DFT results

formula & system & method & remark & initial-state chemical shift of the Zn 1s binding energy from its mean in the defect-free film [eV] & initial-state zinc 1s core-electron binding energy minus that of the same atom without the defect [eV] \\
\hline
a-InGaZnO$_4$ (low density, 4.75 g/cc) & Zn atom (bonded to 3 O; 3.67 Å from the defect) at an O vacancy (charge +2; the missing O was bonded to 3 In; nearest metals In at 2.2 Å, In at 2.3 Å, In at 2.6 Å, Ga at 3.3 Å and Zn at 3.7 Å) & DFT-r2SCAN & not checked against measurements; a learned potential made the glass; includes a lasting rearrangement of the glass; without the cell's charged background, about 0.2 eV higher per unit of positive charge; with the core hole its sign may differ & 0.76 & 0.17 \\